Calculated properties

rev-vdW-DF2 gives the conversion of adsorbed Ru(acac)2(CO)₂ into adsorbed Ru(acac)2(CO) plus adsorbed CO on Ru(0001) covered beforehand with 12.6 Si per nm² (1.59 nm² cell, acac: acetylacetonate) (remark: this method missed its lab check on clean surfaces' barriers; the surface itself rearranges; an adsorbed state may be short-lived; the layer has a lower arrangement that the search missed; the search may have missed a lower arrangement of the layer; DFT didn't follow the whole path) an activation energy from the adsorbed reactant of 1.03 eV. rev-vdW-DF2 predicts that the surface step Ir(chd)* → Ir(cyclo[CH₂CHCHCHCHCH])* + H* on the Ir(100) surface (chd: 1,3-cyclohexadiene) (remark: this method missed its lab check) has an activation energy from the adsorbed reactant of 0.44 eV. rev-vdW-DF2 gives the reaction CuI* → Cu* + I* on Al/Cu-terminated θ-CuAl2(101) (remark: this method missed its lab check) an activation energy from the adsorbed reactant of 0.03 eV and an ETS − E(gas-phase reactant) of -3.26 eV. RPBE//rev-vdW-DF2 predicts that the reaction Al(CH3CH(CH2)CH3)2(Cp)* → Al(CH3CH(CH2)CH3)2* + (Cp)* on Al/Cu-terminated η2-CuAl(001) (axes b < c < a) (remark: an adsorbate's ring lies on the surface, and has nearly left its metal; the reactant is unbound in this method, so this means little; the top lies below the separated reactants or products) has an activation energy from the adsorbed reactant of -0.01 eV. r2SCAN+rVV10//rev-vdW-DF2 gives CH₃CH₂I* → CH₂CH₂I* + H* on Cp-precovered Rh(111) (1.9 Cp/nm²) (slab area 1.57 × 10⁻¹⁴ cm² per cell) (remark: the same calculation in rev-vdW-DF2 missed its lab check on clean surfaces' barriers; only an estimate, as no saddle converged; the slab's lower magnetic state isn't used; further bonds break past the saddle) an activation energy from the adsorbed reactant of 0.72 eV. rev-vdW-DF2 predicts that the reaction Mo(CH2CHCH2)Cp(CO)2* → Mo(CH2CHCH)Cp(CO)2* + H* on Mo(110) precovered with 4.6 NH per nm² (1.75 nm² cell) (remark: this method missed its lab check on clean surfaces' barriers; the barrier may be too high, as the path starts above the reactants' lowest state) has an activation energy from the adsorbed reactant of 1.16 eV, an ETS − E(gas-phase reactant) of -3.61 eV and a change in apparent activation energy relative to the clean surface, both measured from the gas phase of 0.77 eV. rev-vdW-DF2 predicts that the reaction Pt(CH2)(CH3)(cod)* → Pt(CH3)(cod)* + CH2* on Pt(111) (cod: 1,5-cyclooctadiene) (remark: this method missed its lab check; an adsorbate's ring lies on the surface, and has nearly left its metal) has an activation energy from the adsorbed reactant of 0.37 eV. optB88-vdW//rev-vdW-DF2 predicts that the reaction Ti(N(CH3)2)3(Cp)* → Ti(cyclo[CCHCHCHCH])(N(CH3)2)3* + H* on Si-terminated C54-TiSi2(111) precovered with 13.2 H per nm² (1.82 nm² cell) (remark: the same calculation in rev-vdW-DF2 missed its lab check on clean surfaces' barriers; the surface itself rearranges; the layer rearranges into a lower form than its reference; the layer has a lower arrangement that the search missed; counts from the reactant's rearranged layer; the top may be too high, as its layer is in a higher form than the reactant's; the search may have missed a lower arrangement of the layer; may include a further rebuilding of the surface) has an activation energy from the adsorbed reactant of 1.31 eV. rev-vdW-DF2 predicts that splitting of Mo(CH₃NCH₂)* into Mo* and CH₃NCH₂* on Si-terminated Mo₃Si(110) precovered by 17.7 Si per square nanometre (slab area 1.35 × 10⁻¹⁴ cm² per cell) (remark: this method missed its lab check on clean surfaces' barriers; the surface itself rearranges; the barrier may be too high, as the path starts above the reactants' lowest state; the search may have missed a lower arrangement of the layer; only an estimate, as no saddle converged) has an activation energy from the adsorbed reactant of 1.60 eV. RPBE//rev-vdW-DF2 predicts that SiClCH₃(ads) → SiCH₃(ads) + Cl(ads) on HfSi(210) (Si termination, b < c < a setting) (remark: the saddle has no imaginary mode on a rigid slab; the top lies below the separated reactants or products) has an activation energy from the adsorbed reactant of 0.06 eV. optB88-vdW//rev-vdW-DF2 predicts that AlH(CH₃)₂Cl(ads) → Al(CH₃)₂Cl(ads) + H(ads) on Al-terminated Ni₂Al₃(101̄1) (remark: the same calculation in rev-vdW-DF2 missed its lab check) has an activation energy from the adsorbed reactant of 0.44 eV. RPBE//rev-vdW-DF2 predicts that the decomposition of AlCl* to Al* and Cl* on the (110) surface of RhAl, Al/Rh-terminated and precovered with 7.9 P per nm² (slab area 1.01 × 10⁻¹⁴ cm² per cell) (remark: the surface itself rearranges; the layer rearranges into a lower form than its reference; the layer has a lower arrangement that the search missed; the barrier may be too high, as the path starts above the reactants' lowest state; counts from the reactant's rearranged layer; the top may be too high, as its layer is in a higher form than the reactant's; the search may have missed a lower arrangement of the layer) has an activation energy from the adsorbed reactant of 2.17 eV. RPBE//rev-vdW-DF2 predicts that the reaction SiCl4* → SiCl3* + Cl* on Ni/Si-terminated NiSi(111) precovered with 7.8 Ni per nm² (1.16 nm² cell) (remark: DFT didn't follow the whole path; the reactant is unbound in this method, so this means little) has an activation energy from the adsorbed reactant of 0.19 eV. RPBE//rev-vdW-DF2 gives the reaction Ru(CO)4* → Ru(CO)3* + CO* on Al/Ru-terminated RuAl(110) (remark: a bond is so stretched that an adsorbate may be little more than its pieces; a ligand is bound by another atom than usual; the barrier may be far too high, as the path may not begin at the reactant's lowest pose; it probably has a faster way to split; the saddle is mainly another motion than the bond's breaking; further bonds break past the saddle) an activation energy from the adsorbed reactant of 0.13 eV. rev-vdW-DF2 predicts that the reaction SiF4* → SiF3* + F* on Si-terminated NbSi2(10-12) precovered with 5.2 Cl per nm² (1.53 nm² cell) (remark: this method missed its lab check on clean surfaces' barriers) has an activation energy from the adsorbed reactant of 1.14 eV, an Ea of the reverse step, with the products adsorbed apart as the reference of 1.40 eV, an ETS − E(gas-phase reactant) of 0.90 eV and a change in apparent activation energy relative to the clean surface, both measured from the gas phase of 0.48 eV. r2SCAN+rVV10//rev-vdW-DF2 predicts that P loss from adsorbed MoP(PF₃)₄ to give Mo(PF₃)₄* and P* on β-Mo₂N(001) with Mo/N termination (remark: the same calculation in rev-vdW-DF2 missed its lab check; a pose with a barely broken bond is lower; only an estimate, as no saddle converged) has an activation energy from the adsorbed reactant of 0.01 eV.